DFT results

## BaCu2Te2 (space group Pnma)
r²SCAN+rVV10 results
atomic volume: 25.3 Å3/atom

## P2Te3 (space group P21/c)
HSE06+D3 results
atomic volume: 26.4 Å3/atom

## CaSmAl4 (space group F-43m)
DFT (r2SCAN) results
atomic volume: 21.0 Å3/atom

## Na3Mg2Sn (space group I41/amd), no spin
DFT (r2SCAN) results
atomic volume: 25.4 Å3/atom